Simulation summary

r²SCAN gives a suspended 1.18 nm diameter [0001]-oriented nanowire of molybdenum phosphide in #187 (24 atoms per unit cell, composition Mo₁₂P₁₂, T = 300 K, transport along the wire axis) (remark: not checked against measurements; another spin state competes) a Sharvin conductance at a Fermi-level offset of -0.2 eV of 11.8 G₀, a Sharvin conductance at a Fermi-level offset of -0.1 eV of 9.88 G₀, a Sharvin conductance at a Fermi-level offset of +0.1 eV of 11.7 G₀ and a Sharvin conductance at a Fermi-level offset of +0.2 eV of 13.1 G₀.